Computed values

Decohesion at a (0001) layer of aluminum atoms substituting for ruthenium in ruthenium [P63/mmc] (3.95 Al atoms/nm² (1 per 4 primitive surface cells), charge-neutral supercell, cleaved between atomic layers 2.13 Å apart) was studied in RPBE on rescaled r²SCAN geometries (remark: the same calculation in r2SCAN missed its lab check; may be of another magnetic state), where its change in relaxed work of separation per Al atom (bulk-to-surface segregation energy, negative if embrittling) equals -0.77 eV and its relaxed (W_sep − W_sep,pure)/W_sep,pure equals -9.8 %. Within r²SCAN+rVV10 on r²SCAN geometries, cleavage through a sheet of Al on Rh sites in the (111) plane of Rh [Fm-3m] (4.0 Al per nm² or 1 per 4 primitive cells of the plane, neutral cell, cut between atomic planes 2.19 Å apart) (remark: the same calculation in r2SCAN missed its lab check) is found to have a change in relaxed work of separation per Al atom (bulk-to-surface segregation energy, negative if embrittling) of -0.17 eV and a relaxed (W_sep − W_sep,pure)/W_sep,pure of -2.0 %.